SiH$_{2}$* dissociation to SiH* + H* at the (100) surface of iridium by RPBE//rev-vdW-DF2 (remark: no saddle was found on the path) → ΔE$_{max}$ of the proposed path vs. adsorbed reactant 0.00 eV
the reaction AlCl4* → AlCl3* + Cl* on Al-terminated D023-ZrAl3(110) by RPBE//rev-vdW-DF2 (remark: no saddle was found on the path) → ΔE$_{max}$ of the proposed path vs. adsorbed reactant 0.00 eV
elementary step MoO$_{2}$Br$_{2}$* → MoO$_{2}$Br* + Br* on the Si termination of Mo$_{3}$Si(110) at 7.4 nm⁻² Cl precoverage, periodic surface cell of 1.35 square nanometres by optB88-vdW//rev-vdW-DF2 (remark: the same calculation in rev-vdW-DF2 missed its lab check on clean surfaces' barriers; the layer rearranges into a higher form than its reference, and a lower one may exist; the barrier may be far too high, as the top wasn't joined to the reactant; no saddle, as the path falls straight to the products) → ΔE$_{max}$ of the proposed path vs. adsorbed reactant 0.91 eV, highest energy on the proposed pathway, relative to the vapor-phase reactant -0.55 eV
reaction Al(CH3)(Cp)* → Al(CH3)* + (Cp)* on Al-terminated NiAl(100) by RPBE//rev-vdW-DF2 (remark: an adsorbate's ring lies on the surface, and has nearly left its metal; no saddle, as the path falls straight to the products) → ΔE$_{max}$ of the proposed path vs. adsorbed reactant 0.11 eV
Ni(PF$_{3}$)$_{2}$ dissociation into Ni(PF$_{3}$) and PF$_{3}$ on the Ni-terminated (100) surface of δ-Ni$_{2}$Si (lattice axes b < a < c) by r²SCAN+rVV10//rev-vdW-DF2 (remark: the same calculation in rev-vdW-DF2 missed its lab check; no saddle, as the path falls straight to the products; the top lies below the separated reactants or products) → ΔE$_{max}$ of the proposed path vs. adsorbed reactant -0.10 eV
PtCl₂(CO)₂* → PtCl(CO)₂* + Cl* step on PtSi(011) with Si termination, axes b < a < c, and 5.7 I per nm² preadsorbed, A = 1.58 nm² by optB88-vdW//rev-vdW-DF2 (remark: the same calculation in rev-vdW-DF2 missed its lab check on clean surfaces' barriers; the surface itself rearranges; it may split as it lands; the barrier may be far too high, as the top wasn't joined to the reactant; no saddle, as the path falls straight to the products) → ΔE$_{max}$ of the proposed path vs. adsorbed reactant 0.81 eV
the reaction HfNBr3* → HfBr3* + N* on Hf/N-terminated HfN(100) by rev-vdW-DF2 (remark: this method missed its lab check; no saddle, and the path may rise further) → ΔE$_{max}$ of the proposed path vs. adsorbed reactant 2.92 eV
MoO$_{2}$Br$_{2}$(a) → MoOBr$_{2}$(a) + O(a) on the Mo(110) surface with a preadsorbed aluminum density of 14.3 atoms/nm², periodic surface cell of 1.12 square nanometres by r²SCAN+rVV10//rev-vdW-DF2 (remark: the same calculation in rev-vdW-DF2 missed its lab check on clean surfaces' barriers; an adsorbed state may be short-lived; it may split as it lands; the barrier may be far too high, as the top wasn't joined to the reactant; no saddle, as the path falls straight to the products) → ΔE$_{max}$ of the proposed path vs. adsorbed reactant 0.87 eV
dissociation of adsorbed HI into adsorbed H and I on Rh(111) with 11.9 preadsorbed F atoms per nm², periodic surface cell of 1.01 square nanometres by optB88-vdW//rev-vdW-DF2 (remark: the same calculation in rev-vdW-DF2 missed its lab check on clean surfaces' barriers; an adsorbed state may be short-lived; no saddle, as the path falls straight to the products) → ΔE$_{max}$ of the proposed path vs. adsorbed reactant 0.12 eV
reaction TiCpCl3* → TiCl3* + (Cp)* on Al-terminated γ-TiAl(110) precovered with 3.7 CH3CH(CH2)CH3 per nm², periodic surface cell of 1.37 square nanometres by r²SCAN+rVV10//rev-vdW-DF2 (remark: the same calculation in rev-vdW-DF2 missed its lab check on clean surfaces' barriers; the surface itself rearranges; the layer rearranges into a higher form than its reference, and a lower one may exist; may include a further rebuilding of the surface; no saddle, and the path may rise further; the slab's lower magnetic state isn't used) → ΔE$_{max}$ of the proposed path vs. adsorbed reactant 1.68 eV, highest energy on the proposed pathway, relative to the vapor-phase reactant 1.13 eV
dissociation of adsorbed SiClOCH(CH$_{3}$)$_{2}$ into adsorbed SiOCH(CH$_{3}$)$_{2}$ and Cl on the Si/Ti-terminated Ti$_{5}$Si$_{3}$(0001) surface by r²SCAN+rVV10//rev-vdW-DF2 (remark: the same calculation in rev-vdW-DF2 missed its lab check; run without spin, with rev-vdW-DF2's change with spin added; the program warned about an electronic state; the barrier may be far too high, as the top wasn't joined to the reactant; no saddle, as the path falls straight to the products) → ΔE$_{max}$ of the proposed path vs. adsorbed reactant 1.00 eV